Calculated properties

Q: What does HSE06 on r2SCAN geometries give for the F-43m GaAs host with germanium incorporated at 3.7% of the gallium lattice positions (8.1×10²⁰ cm⁻³) (periodic array of neutral dopants, at the undoped r2SCAN lattice, no spin-orbit coupling) (remark: not checked against measurements)?
A: The Fermi level above the conduction band edge (undoped host with as many electrons in rigid bands) is 0.765 eV and the density of states at the Fermi level (undoped host with as many electrons in rigid bands) is 5.6e+21 per eV per cm³.

Task: estimate the HSE06 on r2SCAN geometries result for Ga-substituted ZnO (P63mc, Zn-site dopant fraction 2.08%, dopant density 8.8×10²⁰ cm⁻³) (periodic array of neutral dopants, at the undoped r2SCAN lattice, no spin-orbit coupling) (remark: not checked against measurements).
Answer: Fermi level above the conduction band edge 1.034 eV

Q: What does r²SCAN give for arsenic-doped silicon (Fd-3m) with a substitutional dopant concentration of 7.7×10²⁰ cm⁻³ (1.56 at.%) (periodic array of neutral dopants, at the undoped r2SCAN lattice, no spin-orbit coupling) (remark: not checked against measurements)?
A: The Fermi level above the conduction band edge (undoped host with as many electrons in rigid bands) is 0.237 eV and the density of states at the Fermi level (undoped host with as many electrons in rigid bands) is 6e+21 per eV per cm³.

Task: estimate the LAK on r2SCAN geometries result for InAs (F-43m) with Ge on 1.56% of the In sites (2.8×10²⁰ cm⁻³) (periodic array of neutral dopants, at the undoped r2SCAN+rVV10 lattice, no spin-orbit coupling) (remark: not checked against measurements; the sampled k-points may miss some valleys).
Answer: Fermi level above the conduction band edge (undoped host with as many electrons in jellium) 1.072 eV